Simulation summary

With HSE06 (partly with r²SCAN force constants) + T-matrix and Boltzmann transport, we obtain for Cr on Si's site in 3C-SiC [F-43m] (neutral, 2 unpaired electrons) (remark: the same calculation in r2SCAN missed its lab check; leaves out scattering by the defect's spin or reorientation; may not be converged in the phonon mesh; from a small supercell, whose images affect the defect strongly) a lattice thermal conductivity κ$_{L}$ (300 K, 1e17 defects/cm³) of 540 W/m-K, a κ$_{ph}$ (T = 300 K, n$_{def}$ = 1 × 10¹⁸ cm⁻³) of 530 W/m-K, a κ$_{lat}$(300 K) at a defect concentration of 1×10¹⁹ cm⁻³ of 465 W/m-K, a lattice contribution to the thermal conductivity at 300 K with 1 × 10²⁰ defects per cm³ of 297 W/m-K and a phononic thermal conductivity at 300 K with 1 × 10²¹ defects per cubic centimetre of 142 W/m-K.